Sb₄SeTe₅ (P1, no. 1), neutral vacant antimony site (site 1 of 4), vs. pure elements, 30 atoms/cell by PET-OMAD-S+D3(BJ) (machine-learned potential) → formation energy 1.2 eV
ilmenite-type magnesium metastannate, indium at the tin position, 1 in every 8 substituted by PET-OMat-S (machine-learned potential) → substitutional energy 1.6 eV